Computed values

TiNbO<sub>4</sub> in Cm
functional: DFT (PBE)
average volume per atom: 13 Å³/atom